the aqueous half-reaction [WO₂F₃(H₂O)]⁻ + H⁺ + e⁻ → [WOF₃(OH)(H₂O)]⁻ was studied in r²SCAN-D4/SMD//B3LYP-D4 with no outer waters (remark: the same calculation in ωB97M-V/SMD missed its lab check; the method's mean absolute error on like measurements is 0.26 V), where its E⁰ vs. standard hydrogen electrode equals -0.82 V.
Within PBE0-D3(BJ)/SMD//B3LYP-D4 with no outer waters and a literature proton hydration energy, aqueous [WF₅(OH)] + e⁻ = [WF₅(OH)]⁻ (remark: the same calculation in ωB97M-V/SMD missed its lab check; the method's mean absolute error on like measurements is 0.38 V) is found to have an E⁰ vs. standard hydrogen electrode of 0.39 V.
the reduction half-reaction [GeF₂(OH)₂(H₂O)₂] + 2 H⁺ + 2 e⁻ ⇌ [GeF₂(H₂O)] + 3 H₂O in aqueous solution was studied in DLPNO-CCSD(T)/CBS//B3LYP-D4 plus ωB97M-V/SMD solvation with no outer waters (remark: the same calculation in ωB97M-V/SMD missed its lab check; the method's mean absolute error on like measurements is 0.29 V), where its E⁰ vs. standard hydrogen electrode equals 0.18 V.
the aqueous reduction [WOCl₂(OH)(H₂O)₂] + H⁺ + e⁻ → [WCl₂(OH)₂(H₂O)₂] was studied in ωB97M-V/SMD//B3LYP-D4 with no outer waters (remark: this method missed its lab check; the method's mean absolute error on like measurements is 0.49 V), where its E⁰ vs. standard hydrogen electrode equals -0.46 V.
the aqueous redox pair [CrF₃(H₂O)₃] / [CrF₃(H₂O)₂]⁻ + H₂O was studied in r²SCAN-D4/SMD//B3LYP-D4 with no outer waters and a literature proton hydration energy (remark: the same calculation in ωB97M-V/SMD missed its lab check; the method's mean absolute error on like measurements is 0.26 V; a structure keeps a stray imaginary mode), where its E⁰ vs. standard hydrogen electrode equals -1.29 V.
Within ωB97M-V/SMD//B3LYP-D4 with no outer waters and a literature proton hydration energy, the aqueous half-reaction [Cu(C2H6O2)(H2O)5]²⁺ + e⁻ ⇌ [Cu(C2H6O2)(H2O)2]⁺ + 3 H2O (ligand, in any protonation state: ethylene glycol) (remark: this method missed its lab check; the method's mean absolute error on like measurements is 0.49 V) is found to have an E⁰ vs. standard hydrogen electrode of 0.67 V.
Within LC-ωPBE-D3(BJ)/SMD//B3LYP-D4 with no outer waters and a literature proton hydration energy, the [WOF₄(OH)]¹⁻/²⁻ couple in aqueous solution (remark: the same calculation in ωB97M-V/SMD missed its lab check; the method's mean absolute error on like measurements is 0.44 V) is found to have an E⁰ vs. standard hydrogen electrode of -0.58 V.
Within PBE0-D3(BJ)/SMD//B3LYP-D4 with no outer waters, the cathodic reaction of [GeCl(OH)₄]⁻ with 2 H⁺ and 2 e⁻ to give [GeCl(OH)₂]⁻ and 2 H₂O in aqueous media (remark: the same calculation in ωB97M-V/SMD missed its lab check; the method's mean absolute error on like measurements is 0.38 V) is found to have an E⁰ vs. standard hydrogen electrode of -0.11 V.